First-principles data

Calculations on Li on Ga's site next to P on N's site in wurtzite GaN (space group P63mc) (charge +1, spin 1/2, about C1 symmetry, nucleus: Ga with 4 N at 1.93 to 1.99 Å, 3.01 Å from the atom with the most spin) with r2SCAN on HSE06 geometries (remark: this charge is never the stable one) yield an e²qQ/h for ⁶⁹Ga of 16.0 MHz and a local spin population from Voronoi analysis of 0.004 electrons.